Calculated properties

crystal  space group  system  functional  remark  result
a regular Si-O bond near the interface of HfO2/SiO2 on Si0.75Ge0.25(001) strained to Si  -  0.5 Å into the amorphous SiO2 from interface 1, the upper (001) face of Si0.75Ge0.25 against SiO2, total charge 0, reaction: Si-O + H2 → Si-H + H-O  RPBE  one path at one site in one model; may include a change elsewhere in the stack; not checked against measurements  back-reaction barrier, E_b,rev 0.85 eV
SiO2  P3121  α-quartz structure, in uniaxial strain normal to (10-10), lateral lattice held  RPBE  -  true stress at 1.2% tensile strain 1.10 GPa; true stress at 2.1% tensile strain 2.15 GPa; true stress at 2.6% tensile strain 2.73 GPa; true stress at 3% tensile strain 3.41 GPa; true stress at 3.4% tensile strain 4.18 GPa; true stress at 3.8% tensile strain 4.91 GPa
beta-N4Si3  -  H(i), charge -1, no free-carrier scattering, 1e20 defects/cm³, averaged over directions  r2SCAN + T-matrix and Boltzmann transport  this method missed its lab check on dopants that give free carriers; the defect's scattering is probably a little low; this method makes the pure crystal's conductivity far too high; a defect's relative effect may be much too large  decrease in the lattice contribution to the thermal conductivity at 300 K 31 %
4H-SiC(0001) surface with one OH bonded to each topmost Si atom  -  surface Si atom (bonded to O and 2 C, and to F of the adsorbate; 1.4 Å below the adsorbate-free surface's top heavy atom) beside reacted F2 (split into F (on Si) and HF (with H from the slab, with no bond to the surface)), coverage 1.02 per nm²  HSE06 ΔSCF on r2SCAN+rVV10 geometries  an idealized termination; other products may be lower  binding energy E_b of the silicon 2p3/2 level with respect to the vacuum level of the surface without adsorbates (calibrated to one measured line) 106.40 eV; Si 2p3/2 chemical shift referenced to the substrate's own Si 2p3/2 line 0.93 eV
Si nitride Si-N bond cleavage by HF2⁻ (Si(NHSiH3)F2-NHSiH3 cluster, aqueous phase)  -  3 further explicit waters, etchant at 1 mol/L, associative path  r2SCAN-D4/SMD//B3LYP-D4  this method missed its lab check; ωB97M-V's Si-N barriers are far below those from measured etch rates  ΔG‡ at 25 °C (maximum rise in G from the reactants or any prior minimum) 26.2 kJ mol⁻¹; log₁₀(k_TST/s⁻¹) per bond (25 °C, [etchant] = 1 M) 8.2
F⁺ + Lu + 2e⁻ channel in the electron ionization of gas-phase LuF  -  -  B2GP-PLYP-D3(BJ)//ωB97X-D3(BJ)  not checked against measurements; includes a large, rough spin-orbit shift; an atom's spin-orbit lowering may be too small  thermochemical reaction threshold ΔE(0 K) 24.79 eV
GaInO4Zn  P2/m  V(Ga)–V(O) center, with its cations ordered, on the O site with 2 Ga + 2 Zn neighbours at a mean 1.99 Å, net spin 1 μB at charge 0 and 0 μB at charge -1  HISS  -  ΔQ in the one-dimensional configuration coordinate diagram (0/-1) 3.68 amu^½ Å; ΔR_max between charge states 0 and -1 0.26 Å
GeHCl3···Al(CH3)2Cl product complex formed by gas-phase ligand exchange between GeCl4 and AlH(CH3)2  -  singlet  PW6B95-D3(BJ)//ωB97X-D3(BJ)  not checked against measurements  enthalpy relative to the separated reactants at 298 K -149.0 kJ mol⁻¹
Si–O bond cleavage in Si(OH)3-OSiH3 (SiO2 cluster model) by HO2⁻ in aqueous solution with the anion's O–O bond left intact  -  3 further explicit waters, etchant at 1 mol/L, associative path  ωB97M-V/C-PCM//B3LYP-D4  this method missed its lab check; the change with temperature is unreliable  log₁₀(k_TST/s⁻¹) per bond (80 °C, [etchant] = 1 M) 3.8
pristine Ru(0001)  -  inhibitor layer of 1-hexene (bound by BuCHCH2 → C6H11* + ½ H2), 1.57 nm² cell, 0.6 molecules per nm²  r2SCAN+rVV10  -  average carbon–ruthenium distance for the bonds that attach the adsorbate to the surface 2.14 Å; mean Bader charge summed over the atoms of a molecule's largest adsorbed fragment -0.49 e; change in surface dipole moment per simulation cell from the uninhibited surface (positive when its positive end faces outward) 0.55 e Å
gas-phase dissociative attachment (e + CF3CH2CHF2 → CF3⁻ + CHF2CH2)  -  parent molecule: 1,1,1,3,3-pentafluoropropane  CCSD(T)//ωB97X-D3(BJ)  not checked against measurements  thermochemical reaction threshold ΔE(0 K) 2.52 eV
amorphous AlOF  -  reaction Al* + 3 F* + 2 H2(g) → Al vacancy + AlH2F(g) + 2 HF(g) at a top Al atom (originally bonded to 4 F and 2 O), in a rebuilt form of the surface, 1.39 nm² cell  HSE06-D3(BJ)//r2SCAN+rVV10  r2SCAN+rVV10 missed its lab check on which materials etch; one site of one small amorphous model  total reaction energy per atom removed 8.39 eV
CH2N_ads → HCN_ads + H_ads on silicon-terminated tetragonal WSi2(112)  -  -  harmonic transition-state theory on rev-vdW-DF2  this method missed its lab check on barriers; the surface itself rearranges; the barrier may be too low, as DFT didn't follow the whole path  lg(k_rev/s⁻¹) at 300 °C, site-normalised, unit coverages 3.8
gas-phase reaction Al(CH3CH(CH2)CH3)2(CH2CHCH2) → Al(CH3CH(CH2)CH3)(CH2CHCH2) + CH3CH(CH2)CH3  -  -  ωB97M(2)//PBE0-D3(BJ)  not checked against measurements  enthalpy change for the reaction at 298 K 321.8 kJ mol⁻¹
gaseous Si(NMe2)4  -  name: tetrakis(dimethylamino)silane  ωB97X-D3(BJ)  -  Hirshfeld charge on Si 0.46 e; Hirshfeld charge per dimethylamido ligand -0.12 e
SiH2OCH(CH2N(CH3)2)(CH3) adsorbed on Si-terminated NiSi2(111)  -  -  rev-vdW-DF2  -  Bader net charge Q_ads 0.01 e; work function change upon adsorption at one adsorbate per 1.15 nm² -0.95 eV; highest harmonic vibrational frequency of the adsorbate 3089 cm-1